Calculated properties

Cr5Ta (P6/mmm); HSE06; GH: 52.77 GPa; Hill-averaged Young's modulus: 148.2 GPa; polycrystalline Poisson's ratio ν (Hill average): 0.405; longitudinal wave speed cL in a polycrystal: 5.889 km/s; aggregate shear-wave velocity VS: 2.356 km/s; Debye characteristic temperature from elastic data: 339.3 K